{"compound": "Pt2SbSn", "space_group": "Pmma, orthorhombic", "method": "r2SCAN", "44 component of the elastic stiffness tensor in Voigt notation [GPa]": 30.2, "55 component of the elastic stiffness tensor in Voigt notation [GPa]": 43.6, "66 component of the elastic stiffness tensor in Voigt notation [GPa]": 43.6}
{"compound": "Na2YSbTe4", "space_group": "P2/m", "method": "r²SCAN+rVV10 shifted to the HSE06 gap", "refractive index (589 nm, nearly ⊥ ab plane)": 3.66, "RI at 589 nm (vibration direction 4° from a)": 4.92, "refractive index along the b axis at 589 nm": 5.10}
{"compound": "Al2FeMn", "space_group": "Pmmm, orthorhombic", "method": "r2SCAN", "maximum sphere-projected spin moment [Bohr magnetons]": 3.29}
{"compound": "Cu2Nb8O21", "space_group": "C2/m, monoclinic", "method": "r²SCAN+SOC", "SOC-induced valence-band spin splitting [meV]": 0.00, "valence-band spin-splitting coefficient α [eV Å]": 0.00, "conduction-band spin splitting [meV]": 0.00, "conduction-band spin-splitting coefficient α [eV Å]": 0.00}
{"compound": "O11P3RuSi", "space_group": "R-3c, rhombohedral", "method": "HSE06", "computed direct band gap [eV]": 2.54}
{"compound": "ordered Sn0.25Ge0.75Se", "space_group": "Pmn21, orthorhombic", "method": "HSE06", "computed direct band gap [eV]": 0.81, "computed E_g (with SOC) [eV]": 0.79, "computed minimum direct band gap with spin-orbit coupling [eV]": 0.79}
{"compound": "CsGdTe4", "space_group": "P4/nbm, tetragonal", "method": "HSE06", "computed direct band gap [eV]": 0.90, "computed E_g (with SOC) [eV]": 0.73}
{"compound": "K2SrNpSe4", "space_group": "P2/m", "method": "r²SCAN+rVV10 shifted to the HSE06 gap", "computed onset energy in excess of the band gap E_g [eV]": 0.14, "energy at which direct absorption first reaches 10 per micrometre [eV]": 2.60, "589 nm absorption coefficient due to k-conserving transitions [per μm]": 0.00, "photovoltaic efficiency limit of a 0.5 μm film from direct optical transitions [%]": 15.4}
{"compound": "Au6Sn3Sr2", "space_group": "P-62m, hexagonal", "method": "r2SCAN", "N(E_F) [per eV per atom]": 0.41}
{"compound": "F6NaTlU", "space_group": "P-31c, trigonal", "method": "r²SCAN+U", "cell volume per atom [Å3/atom]": 20.2}
{"compound": "B2Ni3Y", "space_group": "P6/mmm, hexagonal", "method": "r2SCAN", "CIELAB lightness L*": 77, "a*": 0.00, "CIELAB yellow-blue coordinate b*": 16, "C* (CIELAB color)": 16}
{"compound": "Cs2P3Se6", "space_group": "P21/c, monoclinic", "method": "r²SCAN+rVV10", "average Bader volume of Cs [Å^3]": 38.0, "average Bader volume of P [Å^3]": 17.1, "average Bader volume of Se [Å^3]": 36.9}
{"compound": "PS4Y", "space_group": "P-1, triclinic", "method": "r²SCAN+rVV10", "45 component of the elastic stiffness tensor in Voigt notation [GPa]": 1.0, "46 component of the elastic stiffness tensor in Voigt notation [GPa]": -2.8, "56 component of the elastic stiffness tensor in Voigt notation [GPa]": 1.9}
{"compound": "Ga6Ir4Y", "space_group": "P-6m2, hexagonal", "method": "r2SCAN", "reflectance at 450 nm [%]": 54, "reflectance at 550 nm [%]": 55, "reflectance at 633 nm [%]": 56, "reflectance at 650 nm [%]": 55}
{"compound": "Ba3YRh2O9", "space_group": "P-3m1", "method": "r2SCAN", "11 component of the elastic stiffness tensor in Voigt notation [GPa]": 257, "12 component of the elastic stiffness tensor in Voigt notation [GPa]": 106, "13 component of the elastic stiffness tensor in Voigt notation [GPa]": 101, "33 component of the elastic stiffness tensor in Voigt notation [GPa]": 243, "44 component of the elastic stiffness tensor in Voigt notation [GPa]": 76.4, "14 component of the elastic stiffness tensor in Voigt notation [GPa]": 0.8}
{"compound": "Pb3Yb", "space_group": "Pm-3m, cubic", "method": "r2SCAN", "K_0 [GPa]": 47}